bare Si(100), with buckled dimers (p(2×2)), surface Si atom (bonded to 3 Si, and to Ti of the adsorbate; 0.1 Å below the adsorbate-free surface's top heavy atom; one of 2 alike) beside reacted TiBr4 (split into Br3Ti (on Si) and Br (on Si)), coverage 0.85 per nm²
functional: r2SCAN ΔSCF on r2SCAN+rVV10 geometries
remark: its lab check passed, but had no case like this; other products may be lower
BE(Si 2p3/2) relative to E_vac of the surface prior to adsorption (single-line experimental calibration): 104.06 eV
XPS chemical shift of Si 2p3/2 from the substrate component: -0.19 eV
initial-state component of the Si 2p3/2 binding energy shift with respect to the substrate line: 0.00 eV
final-state contribution to the Si 2p3/2 core-level shift relative to the substrate peak: -0.19 eV